Computed values

Within PBEsol on HSE06 geometries, Ca on Al's site in alpha-Al2O3 (R-3c) (charge +2, spin 3/2, about C3 symmetry, nucleus: Al with 6 O at 1.85 to 1.97 Å, 1.88 Å from the atom with the most spin, mean of 3 alike) (remark: the ground state is unsure) is found to have a quadrupole coupling constant C$_{Q}$(²⁷Al) of -1.12 MHz and a spin density integrated over the atom's Voronoi cell of -0.003 electrons. Be on Al's site next to Ca on Al's site in wurtzite AlN (P63mc) (charge -1, spin 1/2, about C1 symmetry, nucleus: Al with 4 N at 1.85 to 1.92 Å, 1.92 Å from the atom with the most spin) was studied in HSE06, where its quadrupole coupling constant C$_{Q}$(²⁷Al) equals 5.84 MHz, its η$_{Q}$ equals 0.72, its spin density integrated over the atom's Voronoi cell equals 0.002 electrons, its s contribution to the site's PAW-sphere spin magnetisation equals -0.003 electrons, its p-orbital spin population in the atom's PAW sphere equals -0.005 electrons and its d-orbital spin population in the atom's PAW sphere equals 0.004 electrons. Al on Zr's site next to W on Hf's site in HfZrO4 (Pc) (polar orthorhombic phase, Hf and Zr in alternate (001) planes, charge +2, spin 1/2, about C1 symmetry, nucleus: Al with 6 O at 1.92 to 1.99 Å, part of the defect, 1.93 Å from the atom with the most spin) was studied in DD-PBE0 on HSE06 geometries, where its quadrupole coupling constant C$_{Q}$(²⁷Al) equals 3.30 MHz and its spin density integrated over the atom's Voronoi cell equals -0.009 electrons. $\mathrm{Al_{Hf}}$–$\mathrm{F_{O}}$ in HfO$_{2}$ (hafnium dioxide) (Pca2$_{1}$) (charge -1, spin 1/2, on the O site with 3 Hf at a mean 2.10 Å, about C1 symmetry, nucleus: Al with 5 O at 1.89 to 2.00 Å and 1 F at 1.94 Å, part of the defect, 3.94 Å from the atom with the most spin) was studied in DD-PBE0 on HSE06 geometries (remark: this charge is never the stable one; the electron may be partly the host's own), where its quadrupole coupling constant C$_{Q}$(²⁷Al) equals 4.39 MHz and its spin density integrated over the atom's Voronoi cell equals 0.001 electrons. Within PBEsol on HSE06 geometries, $\mathrm{Al_{Si}}$–$\mathrm{F_{O}}$ in zircon-type hafnium orthosilicate (charge +1, spin 1/2, about C1 symmetry, nucleus: Al with 3 O at 1.68 to 1.79 Å and 1 F at 1.73 Å, part of the defect, 1.79 Å from the atom with the most spin) is found to have a quadrupole coupling constant C$_{Q}$(²⁷Al) of -18.8 MHz and a spin density integrated over the atom's Voronoi cell of -0.002 electrons. Al on Ga's site next to Li on Ga's site in beta-Ga2O3 (C2/m) (charge +1, spin 3/2, on the Ga site with 4 O at a mean 1.84 Å and the Ga site with 6 O at a mean 2.00 Å, about C1 symmetry, nucleus: Al with 6 O at 1.87 to 2.02 Å, part of the defect, 1.94 Å from the atom with the most spin) was studied in HSE06 (remark: the ground state is unsure; the sign means little, as η is near 1), where its quadrupole coupling constant C$_{Q}$(²⁷Al) equals 3.23 MHz and its η$_{Q}$ equals 0.94. $\mathrm{Al_{In}}$–$\mathrm{N_{O}}$ in cubic indium sesquioxide (charge +2, spin 1/2, on the In site with 6 O at a mean 2.19 Å, about C1 symmetry, nucleus: Al with 4 O at 1.85 to 1.96 Å and 1 N at 1.91 Å, part of the defect, 1.91 Å from the atom with the most spin) was studied in PBEsol on HSE06 geometries, where its quadrupole coupling constant C$_{Q}$(²⁷Al) equals -5.11 MHz and its spin density integrated over the atom's Voronoi cell equals 0.003 electrons. Within PBEsol on HSE06 geometries, $\mathrm{Al_{Si}}$–$\mathrm{Si_{N}}$ in β-silicon nitride (charge +1, spin 1/2, on the N site with 3 Si at a mean 1.73 Å, about C1 symmetry, nucleus: Al with 3 N at 1.77 to 1.79 Å and 1 Si at 2.49 Å, part of the defect, 2.49 Å from the atom with the most spin) (remark: this charge is never the stable one) is found to have a quadrupole coupling constant C$_{Q}$(²⁷Al) of 23.2 MHz and a spin density integrated over the atom's Voronoi cell of 0.088 electrons. Al on La's site next to Y on La's site in hexagonal La2O3 (P-3m1) (charge -1, spin 1/2, about Cs symmetry, nucleus: Al with 4 O at 1.78 to 1.82 Å, 1 Y at 3.19 Å and 2 La at 3.24 Å, part of the defect, 3.19 Å from the atom with the most spin) was studied in HSE06, where its quadrupole coupling constant C$_{Q}$(²⁷Al) equals 8.87 MHz, its η$_{Q}$ equals 0.10, its spin density integrated over the atom's Voronoi cell equals 0.004 electrons, its s contribution to the site's PAW-sphere spin magnetisation equals 0.002 electrons, its p-orbital spin population in the atom's PAW sphere equals 0.001 electrons and its d-orbital spin population in the atom's PAW sphere equals 0.001 electrons.